DFT results

AuPd2Sc3 [P4/mmm] by DFT-PBEsol -> ρλ along the c-axis 9.479 10⁻¹⁶ Ω m²
L10 AgPd [P4/mmm], 1 + 1 superlattice by DFT (r2SCAN) -> ρλ along the c-axis 12.61 10⁻¹⁶ Ω m²
Zr3AuZn2 [P4mm] by DFT (r2SCAN) -> ρλ along the c-axis 106.6 10⁻¹⁶ Ω m²
Mo2Si [I4/mcm] by DFT-PBEsol -> ρλ along the c-axis 5.893 10⁻¹⁶ Ω m²
Zr2ZnAl3 [R-3m] by DFT-PBEsol -> ρλ along the c-axis 24.98 10⁻¹⁶ Ω m²
Al3MoY2 [R-3m], in the Sc2MoAl3 lattice by DFT-PBEsol -> ρλ along the c-axis 14.64 10⁻¹⁶ Ω m²
YAgSi [P63mc], on the lattice of YAgGe by DFT-PBEsol -> ρλ along the c-axis 115.2 10⁻¹⁶ Ω m²
ordered Zr0.5Ti0.5B2 [P6/mmm] by DFT-PBEsol -> ρλ along the c-axis 30.27 10⁻¹⁶ Ω m²
Au2MgMo [P4/mmm], in the MgMoIr2 lattice by DFT (r2SCAN) -> ρλ along the c-axis 25.69 10⁻¹⁶ Ω m²
θ-Al2Cu [I4/mcm] by DFT (r2SCAN) -> ρλ along the c-axis 6.906 10⁻¹⁶ Ω m²
SiTi2 [I4/mcm] by DFT (r2SCAN) -> ρλ along the c-axis 12.42 10⁻¹⁶ Ω m², total energy with respect to the P-62m structure -1.70 meV atom⁻¹
Al2Ni3Ta [P4/mmm] by DFT (r2SCAN) -> ρλ along the c-axis 11.84 10⁻¹⁶ Ω m²
Zr2AgAl [I4/mmm] by DFT-PBEsol (remark: doubtful) -> ρλ along the c-axis 14.89 10⁻¹⁶ Ω m²
AlAs3Ga2 [P-3m1], in the In2AlAs3 lattice by DFT-PBEsol -> ρλ along the c-axis 9.261 10⁻¹⁶ Ω m²
CoGeW [P6_3mc], in the NbCoGe lattice by DFT (r2SCAN) -> ρλ along the c-axis 8.471 10⁻¹⁶ Ω m²
CaGeLa2O [P4/mmm] by DFT (r2SCAN) -> ρλ along the c-axis 13.64 10⁻¹⁶ Ω m²
AuSr2 [I4/mmm] by DFT (r2SCAN) -> ρλ along the c-axis 16.76 10⁻¹⁶ Ω m²
AgCa2Sn [P4/mmm] by DFT (r2SCAN) -> ρλ along the c-axis 41.80 10⁻¹⁶ Ω m²
CuGeHf [P-6m2] by DFT (r2SCAN) -> ρλ along the c-axis 11.47 10⁻¹⁶ Ω m²
BaCa2PtY [P4/mmm] by DFT-PBEsol -> ρλ along the c-axis 21.78 10⁻¹⁶ Ω m², ν_H 0.289, speed of sound (longitudinal, polycrystalline) 3.518 km s⁻¹, polycrystalline transverse sound velocity 1.916 km s⁻¹, Debye temperature from elastic constants 193.4 K
Ca2AgY [P4mm] by DFT (r2SCAN) (remark: doubtful) -> ρλ along the c-axis 13.28 10⁻¹⁶ Ω m²
CaGaN [P4/nmm] by DFT-PBEsol -> ρλ along the c-axis 71.01 10⁻¹⁶ Ω m²
In3S [R-3m] by DFT (r2SCAN) -> ρλ along the c-axis 15.00 10⁻¹⁶ Ω m²
CaLaSi4 [P-3m1], in the SrCaSi4 lattice by DFT-PBEsol -> ρλ along the c-axis 33.48 10⁻¹⁶ Ω m²